Simulation summary

r²SCAN+rVV10 with HSE06 band edges gives Fm-3m CaF2(111) on P42/mnm TiO2(110) a valence band offset ΔEv (positive if lower in TiO2) of -2.18 eV and a conduction band offset ΔEc (positive if lower in TiO2) of 3.93 eV. r²SCAN+rVV10 with HSE06 band edges predicts that cubic AlAs(110) covered by wurtz-stannite AgCd2GaS4(100) has a valence band offset ΔEv (positive if lower in AlAs) of -0.651 eV and a conduction band offset ΔEc (positive if lower in AlAs) of -0.405 eV. r²SCAN+rVV10 with HSE06 band edges predicts that trigonal CaMg2Bi2(01-11) covered by cubic CaTe(100), coincidence cell 3 has a valence band offset ΔEv (positive if lower in CaMg2Bi2) of -1.31 eV and a conduction band offset ΔEc (positive if lower in CaMg2Bi2) of 0.142 eV. r²SCAN+rVV10 with HSE06 band edges predicts that Fm-3m SnTe(100) on P63mc AlN(10-10) has a valence band offset ΔEv (positive if lower in AlN) of 2.73 eV and a conduction band offset ΔEc (positive if lower in AlN) of -2.66 eV.